Simulation summary

CCSD(T)//ωB97X-D3(BJ) run on the gas-phase reaction CoCp(CO)2 + SiH(NH2)3 → CoH(CO)2 + Si(NH2)3(cyclo[CHCHCHCHCH]), second reactant: a molecular model of a hydride on nitride; surface modeled: silicon nitride (remark: not checked against measurements) finished: enthalpy change from reactants to products at 298 K = 266.7 kJ mol⁻¹
HSE06-D3//r2SCAN+rVV10 run on HCOOH adsorbed on α-cristobalite SiO2(101) with a mixed termination of 2.4 trimethylsiloxy and 2.4 OH nm⁻², coverage 0.61 per nm², reacted: C2H5O2 (with CH3 from the surface, on Si) (remark: not checked against measurements; one of several forms of this termination; other products may be lower) finished: ΔE_ads, reactive, from the gas phase (exothermic < 0) = -1.51 eV
HSE06//r2SCAN+rVV10 run on InP(110) surface carrying 2.7 adsorbed chlorine atoms per nm², with no adsorbates beforehand, reaction HCl(g) → Cl(surface) + 1/2 H2(g), 1.47 nm² slab cell (remark: r2SCAN+rVV10 missed its lab check on metals; a rebuilt layer, which a real surface needn't reach) finished: mean ΔE_rxn from zero up to this coverage = -0.65 eV
PBEsol ΔSCF on r2SCAN+rVV10 geometries run on bare Si(100) in the p(2×2) buckled-dimer reconstruction, N atom (bonded to 2 C and Si, and to Si of the surface) of intact adsorbed SiH3(NEt2), adsorbed at an areal density of 0.85/nm² (remark: its lab check passed, but had no case like this; at best metastable, as a reacted form is lower) finished: N 1s BE (vs. E_vac of the adsorbate-free surface, one-point calibration to experiment) = 404.94 eV
one-shot HSE06 on r2SCAN+rVV10 orbitals and geometries run on free-standing (110) slab of tetragonal (P42/nmc) HfO2 with 2 cation layers, Miller indices based on a 3.6 × 3.6 × 5.2 Å unit cell, in-plane lattice constants relaxed with symmetry imposed, areas taken before relaxation, unpassivated (remark: not checked against measurements; the film left that phase as it relaxed, and what it became depends on the search; the k-mesh can miss a band edge) finished: mean IE of the two faces = 6.75 eV, mean electron affinity of the two faces = 3.18 eV, calculated VBM–CBM gap (counting any surface states) = 3.57 eV
r2SCAN run on InGaZnO4 (space group R3m) doped with 1.4×10²¹ cm⁻³ W on 11.1% of the In sites, layered Ga/Zn ordering, periodically repeated neutral impurities of Cs symmetry, r2SCAN lattice of the pure host crystal, spin-orbit coupling not included (remark: the same calculation in HSE06 missed its lab check; its carriers are neither clearly free nor bound) finished: calculated doping-induced change in the separation of the host-like conduction and valence band edges = 0.032 eV
HSE06//r2SCAN+rVV10 run on a rearranged form of amorphous InGaZnO4 with OH, after replacing 0.9 OH per nm² by Cl, 1.16 nm² cell (remark: one patch of a glass that a learned potential made) finished: VBM of the upper half of the slab vs. vacuum = -7.93 eV, E_CBM − E_vac for the slab's top half = -4.43 eV
B3LYP-D4/C-PCM with 12 explicit outer waters run on [Zn(NO3)(H2O)5]⁺ in aqueous solution, octahedral, singlet, ligand bound by 1 O; ligand, in any protonation state: nitrate finished: mean length of the bonds between Zn and ligand O = 2.225 Å, average zinc–water bond length = 2.122 Å, number of solute–outer water hydrogen bonds with the solute as donor = 9, number of hydrogen bonds accepted from outer-sphere water molecules = 5
r2SCAN run on non-crystalline In–Ga–Zn oxide with [In]:[Ga]:[Zn] = 1:4:1, O atom (bonded to 2 In and 2 Ga; 2.46 Å from the defect) at an O vacancy holding two H (charge +2; as one H on metal and a hydroxyl; the missing O was bonded to 1 In and 2 Ga; nearest metals Ga at 1.6 Å, Ga at 2.0 Å, In at 2.6 Å, Ga at 3.2 Å and Ga at 3.3 Å) (remark: not checked against measurements; a learned potential made the glass; without the cell's charged background, about 0.2 eV higher per unit of positive charge; with the core hole its sign may differ) finished: initial-state chemical shift of the O 1s binding energy from its mean in the defect-free film = -0.10 eV, O 1s BE shift (initial state only, same atom, defective minus pristine) = 0.15 eV
scalar-relativistic LDA run on single gas-phase pair of neutral Rh and Ir atoms, state: lowest found, energy reference: free atoms (remark: not checked against measurements) finished: potential energy of interaction with the atoms 0.4 Å apart = 7783.5 eV, potential energy of interaction with the atoms 0.45 Å apart = 5390.0 eV, potential energy of interaction with the atoms 0.5 Å apart = 3821.7 eV, potential energy of interaction with the atoms 0.6 Å apart = 2071.8 eV, potential energy of interaction with the atoms 0.7 Å apart = 1185.8 eV, potential energy of interaction with the atoms 0.8 Å apart = 687.3 eV
r2SCAN+rVV10 on r2SCAN geometries run on interstitial Tl in organosilicate glass (SiCOH) with a CH3/Si ratio of 2/3, electron chemical potential at midgap (remark: not checked against measurements; the glass is a bond-switching model) finished: stable charge state q = 1 e
LDA on r2SCAN+rVV10 geometries run on a shorted capacitor of tetragonal (P4mm) PbTiO3 (001) between Pt(001) electrodes, 17 cation planes thick, ending in PbO, fcc Pt strained to fit the film, abrupt single-domain model, with La in place of all the outermost cations at its top interface, at the bottom electrode (remark: the same calculation in r2SCAN+rVV10 missed its lab check; carriers spilled into the film in r2SCAN+rVV10, so barriers and fields reflect a pinned band edge, not the interface; a band edge is near the Fermi level in r2SCAN+rVV10, so carriers may spill into the film; includes any change in the interface's bonding) finished: switching-induced shift of the electron injection barrier (P away from minus toward the electrode) = 0.19 eV